Simulation summary

[rev-vdW-DF2] NH3(ads) on Ru(0001) with an initial acetylacetonate coverage of 1.9 per nm², 1.59 nm² cell, acac: acetylacetonate: shortest N-Ru distance (adsorbate N, surface Ru) = 2.15 Å, N–H bond length in the adsorbate = 1.03 Å